| crystal | space group | case | theory | remark | result | observed |
|---|---|---|---|---|---|---|
| orthorhombic Zn₃SSeTe | Imm2 | +3% uniaxial strain parallel to [010] | GGA-PBEsol | - | harmonic average of the effective mass of holes over crystal directions 0.231 m0; total energy per atom referenced to zero strain 4.582 meV/atom; longitudinal stress in uniaxial tension (+) or compression (−) 2.186 GPa | - |
| tetragonal Nb₂GeAs₃ | P4̄m2 | - | r²SCAN | - | N(E) within ~0.2 eV of EF 0.243 states/eV per atom | - |
| tetragonal ScRuZn₅ | P4/mmm | under biaxial strain of -2.4% in the (001) plane | GGA-PBEsol | - | volume per atom 16.1 Å³/atom | - |
| cubic YNiAu₄ | F4̄3m | - | HSE | - | calculated band gap Eg 0.00 eV | - |
| tetragonal AgTiPt₆ | P4/mmm | - | r²SCAN | - | crystal density 17.93 g cm⁻³; avg. NN distance rNN 2.748 angstrom; cell parameter a 3.943 angstrom; unit cell dimension c 7.901 angstrom; average of the 12 shortest interatomic distances from the Ag site 2.828 angstrom | - |
| hexagonal CrP₂ | P6̄m2 | - | SevenNet-l3i5 (machine-learned potential) | - | min. optical phonon freq. at Γ (imag. as negative) 251.8 cm⁻¹ | - |
| C6H11NSe5 | P1 | at 2 GPa | rVV10 | doubtful | harmonic average of the effective mass of holes over crystal directions 2.293 m0 | - |
| trigonal ordered Cr₃Sn₀.₅Si₀.₅ | P3̄ | - | GGA-PBEsol | - | N(E) within ~0.4 eV of EF 0.817 states/eV per atom; energy relative to the ordered Pm3̄ structure -16.91 meV/atom | - |
| rhombohedral InAlO₃ | R3c | under biaxial strain of -1.5% in the (0001) plane | optB88-vdW | - | calculated lowest direct bandgap 2.688 eV | - |
| Hf3Sn | Pm-3n | - | SG4 | - | N(E) within ~0.2 eV of EF 1.177 states/eV per atom | - |
| FeCoNi4 | P21/m | - | BEEF-vdW | doubtful: it includes the strain energy of another functional's geometry | formation energy from the elements -0.03 eV/atom | - |
| monoclinic ordered Hf₀.₅Ti₀.₅Te₂ | P2/c | - | HSE06+D3(BJ) | - | calculated band gap Eg 0.00 eV | - |
| orthorhombic MgAl₂Se₄ | Aem2 | - | r²SCAN | - | average electron effective mass 0.32 m0 | - |
| monoclinic AgNiI₄ | C2 | - | MACE-MPA-0 (machine-learned potential) | - | volume per atom 40.1 Å³/atom | - |
| monoclinic ScGaInBN₄ | Pm | - | AK13 | doubtful | harmonic average of the effective mass of holes over crystal directions 0.840 m0 | - |
| antiperovskite La₃InN | Pm3̄m | under biaxial strain of +3% in the (001) plane | AM05 | without LO-TO splitting | highest Γ-point phonon frequency 362 cm⁻¹ | - |
| Tl4SSe | C2/m | -1.6% biaxial strain in the (010) plane | r2SCAN+rVV10 | - | distance from S to its farthest first-shell neighbor 2.951 angstrom | - |
| trigonal In₂Al₄As₅Bi | P3m1 | - | PET-MAD-S 1.6 (machine-learned potential) | without LO-TO splitting | highest Γ-point phonon frequency 376 cm⁻¹ | - |
| monoclinic Nb₄Co₃Ni₃Ga₂ | Pm | - | HSE | - | calculated band gap Eg 0.00 eV | - |
| hexagonal Nb₂SN | P6₃/mmc | - | PET-OMat-S (machine-learned potential) | - | formation energy from the elements -0.89 eV/atom | - |
| tetragonal Cr₂ZnGa | I4/mmm | - | GGA-PBEsol | doubtful | net magnetization 0.00 μB per atom | - |
| monoclinic Ca₂Au₂Ga₃Al | Cm | +1.2% uniaxial strain parallel to [100] | r²SCAN | - | volume per atom 19.8 Å³/atom | - |
| Bi3SbSeTe5 | Pm | +1% biaxial strain in the (001) plane, other dimensions held | MACE-MPA-0+D3(BJ) (machine-learned potential) | - | total energy per atom referenced to zero strain 1.758 meV/atom; average of the two in-plane principal stresses (tension taken as positive) 0.845 GPa | - |
| NbMnNi2 | I4/mmm | spins parallel | rVV10 | - | volume per atom 12.9 Å³/atom | - |
| Y3O | P6322 | - | HSE | - | volume per atom 23.6 Å³/atom | - |
| monoclinic NiAu₂ | C2/m | at 16 gigapascals | HSE | doubtful: the run may have ended in a false, metastable or unconverged electronic or spin state | net magnetization 0.31 μB per atom | - |
| tetragonal CuGaSnSe₄ | I4̄ | under biaxial strain of -2% in the (001) plane | HSE | - | volume per atom 24.8 Å³/atom | - |
| tetragonal NbW₂Re₄ | I4mm | - | DFT-LDA | doubtful: it includes the strain energy of another functional's geometry | formation energy from the elements 0.12 eV/atom | - |
| orthorhombic CdSe | Cmcm | - | r2SCAN+rVV10 | - | formation energy from the elements -0.53 eV/atom | CdSe (P63mc): formation enthalpy -32.6 kcal/mol (300 K) |
| orthorhombic ordered In₂Se₀.₅S₀.₅ | Amm2 | under biaxial strain of +0.5% in the (001) plane | MACE-MPA-0 (machine-learned potential) | - | total energy per atom referenced to zero strain 0.153 meV/atom; average of the two in-plane principal stresses (tension taken as positive) 0.180 GPa | - |
| Y2CoNi4Ge3 | P-4m2 | - | mBEEF | doubtful | net magnetization 0.29 μB per atom | - |
| tetragonal MnFe₇ | I4/mmm | - | GGA-PBEsol | - | volume per atom 10.8 Å³/atom | - |